At the DFT (PBEsol) level, Yb5Si3 [#193] shows a computed VBM–CBM gap of 0.00 eV.
According to hybrid DFT (HSE06), a silicon-on-phosphorus substitution (site 5 of 5) in In8P5As3 [#156] (1 of 15 replaced) has a ΔE_sub of 2.05 eV.
At the DFT (r2SCAN) level, Hf2Au3 [#129] shows a computed VBM–CBM gap of 0.00 eV.
At the HISS level, TlHClBr (010) [#8] (7.5 Å slab) shows a conduction band minimum below the vacuum level of 2.46 eV.
According to DFT (PBEsol), the (100) surface of Hf6MoAl [I4/mmm] (9.0 Å film) has a near-Fermi-level density of states (DOS, window half-width ≈ 0.2 eV) of 0.951 states/eV per atom.
According to rev-vdW-DF2+U+SOC, GdFe2B2 (101) [#139] (6.7 Å slab) has a magnetization M of 1.94 μB per atom.
According to hybrid DFT (HSE06), Pb substituting for Sc in ScAlO3 perovskite [Pnma] (1 in 8) has a computed maximum gap around the Fermi energy of 2.998 eV, a computed E_gap (HOMO-LUMO) of 1.098 eV, a net magnetic moment of the simulation cell (spin only) of 1 μ_B and a largest atomic spin magnetic moment of 0.331 μ_B.
At the MS-PBEl level, a (11-20)-oriented film of Y4PdCu2Zn (≈7-Å-thick layer, film plane {110} in the underlying cubic frame) shows a near-Fermi-level density of states (DOS, window half-width ≈ 0.2 eV) of 0.848 states/eV per atom.
When undoped SnTe (NaCl type, Fm-3m) is measured, the band gap is 0.3 eV. According to HISS, an iron-on-tin substitution in rock-salt tin telluride [#225] (1 of 16 replaced) (remark: doubtful) has a computed maximum gap around the Fermi energy of 1.252 eV and a computed E_gap (HOMO-LUMO) of 1.252 eV.
According to DFT (r2SCAN), K2TiF5 (100) [#71] (9.9 Å slab) has a magnetization M of 0.12 μB per atom.
According to DFT-LDA, the (001) surface of neptunium dodecaboride (NpB12) [#225] (7.4 Å slab) has a magnetization M of 0.21 μB per atom.
According to DFT-LDA, NaBeP [#187] has a conduction-band effective mass of 0.38 m₀.
According to r²SCAN+SOC, half-Heusler CePtBi has a near-Fermi-level density of states (DOS, window half-width ≈ 0.2 eV) of 0.250 states/eV per atom, a largest atomic spin magnetic moment of 0.910 μ_B and a largest absolute orbital contribution to an atom's magnetic moment of 0.205 μ_B.
According to DFT (PBEsol), the (100) surface of Fe2Pt2Ni3 [C2/m] (8.1 Å film) has an average nearest-neighbor distance ⟨d_NN⟩ of 2.481 Å, a film thickness measured between the outermost atomic centers of 7.129 Å and a shortest interatomic distance d_min of 2.463 Å.
At the rVV10 level, the neutral tin vacancy (next to 2 Se and 1 Te) in Sn3Ge5Se5Te3 [#6] (calculated in a cell of 32 atoms) shows a mean outward displacement of first-shell atoms from the defect site of 0.148 Å and a greatest distance moved by any host atom of 0.396 Å.
At the TM level, β-yttrium disilicate [#12] shows a computed maximum gap around the Fermi energy of 4.682 eV and a computed E_gap (HOMO-LUMO) of 4.682 eV.